Within r2SCAN+rVV10, SiMe2(NMe2)2 adsorbed on a free monolayer of MoS2, with one top S in 16 missing (coverage 0.72 per nm², intact) is found to have a deformation energy of the surface of 0.00 eV, a deformation energy of the adsorbate of 0.12 eV, an interaction energy of the deformed adsorbate and surface of -0.73 eV and a nonlocal dispersion term of the adsorption energy of -0.54 eV. Within r2SCAN+rVV10, the C2H4 adsorption complex on clean Cu(111) (coverage 1.14 per nm², intact) is found to have a deformation energy of the surface of 0.09 eV, a deformation energy of the adsorbate of 0.20 eV, an interaction energy of the deformed adsorbate and surface of -0.92 eV, a nonlocal dispersion term of the adsorption energy of -0.26 eV, a zero-point energy change on adsorption of 0.03 eV and a highest harmonic wavenumber of the adsorbate of 3201 cm-1. benzene adsorbed on Co(0001), with a full layer of H in fcc hollows (coverage 1.19 per nm², intact) was studied in r2SCAN+rVV10, where its deformation energy of the surface equals 0.00 eV, its deformation energy of the adsorbate equals 0.00 eV, its interaction energy of the deformed adsorbate and surface equals -0.52 eV and its nonlocal dispersion term of the adsorption energy equals -0.39 eV. Within r2SCAN+rVV10, Ru(EtCp)2 adsorbed on Si0.5Ge0.5(100)-(2×1), with one H on each dimer atom (coverage 0.82 per nm², intact) (remark: one random arrangement of the alloy) is found to have a deformation energy of the surface of 0.00 eV, a deformation energy of the adsorbate of 0.02 eV, an interaction energy of the deformed adsorbate and surface of -0.64 eV and a nonlocal dispersion term of the adsorption energy of -0.53 eV. Within r2SCAN+rVV10, Me3Al on the unpassivated TiN(100) surface (coverage 0.86 per nm², intact) is found to have a deformation energy of the surface of 0.23 eV, a deformation energy of the adsorbate of 0.76 eV, an interaction energy of the deformed adsorbate and surface of -3.14 eV and a nonlocal dispersion term of the adsorption energy of -0.50 eV. Within r2SCAN+rVV10, the SiCl4 adsorption complex on clean Au(111) (coverage 0.86 per nm², intact) (remark: the real surface's reconstruction is left out) is found to have a deformation energy of the surface of 0.00 eV, a deformation energy of the adsorbate of 0.00 eV, an interaction energy of the deformed adsorbate and surface of -0.56 eV, a nonlocal dispersion term of the adsorption energy of -0.41 eV, a zero-point energy change on adsorption of 0.01 eV and a highest harmonic wavenumber of the adsorbate of 615 cm-1. Within r2SCAN+rVV10, H2S adsorbed on hydroxylated α-Al2O3(0001), with 5.1 terminal OH and 5.1 bridging OH per nm² (coverage 0.73 per nm², intact) is found to have a deformation energy of the surface of 0.32 eV, a deformation energy of the adsorbate of 0.01 eV, an interaction energy of the deformed adsorbate and surface of -0.83 eV, a nonlocal dispersion term of the adsorption energy of -0.18 eV, a zero-point energy change on adsorption of 0.08 eV and a highest harmonic wavenumber of the adsorbate of 2567 cm-1. Within r2SCAN+rVV10, (2,4-dimethylpentadienyl)(ethylcyclopentadienyl)ruthenium adsorbed on α-cristobalite SiO2(101) with 4.9 single silanols per nm² (coverage 0.61 per nm², intact) is found to have a deformation energy of the surface of 0.19 eV, a deformation energy of the adsorbate of 0.06 eV, an interaction energy of the deformed adsorbate and surface of -1.30 eV and a nonlocal dispersion term of the adsorption energy of -0.52 eV.